First-principles data

r2SCAN predicts that a neutral silver antisite on the indium site in AgCuInPd<sub>2</sub> in #160 (35-atom supercell) has a DOS within ~0.4 eV of E<sub>F</sub> of 0.502 states/eV per atom.
HSEsol predicts that a neutral yttrium antisite on the scandium site in Mg<sub>2</sub>ScY<sub>3</sub> in #123 (54-atom supercell) has a DOS within ~0.4 eV of E<sub>F</sub> of 0.994 states/eV per atom.
PBEsol gives a neutral Ge-on-Mn antisite (site 3 of 3) in La2CuMn3Ge4 in P-4m2 (30-atom cell) a DOS within ~0.4 eV of E<sub>F</sub> of 0.579 states/eV per atom, a spin polarisation in the vicinity of the Fermi level of -20.19 %, a net spin magnetisation per cell of 18.01 μ_B and a maximum site-projected spin moment of 2.917 μ_B.
vdW-DF-cx predicts that AlC<sub>3</sub>Nb<sub>4</sub> in #194 has a DOS within ~0.4 eV of E<sub>F</sub> of 0.313 states/eV per atom.